Calculated properties

r2SCAN+rVV10 run on AlGa2In2Sb5 (R3m) (remark: doubtful: the gap is so narrow that the bands may be crossed or inverted) finished: computed lowest direct band-gap energy E_dir = 0.100 eV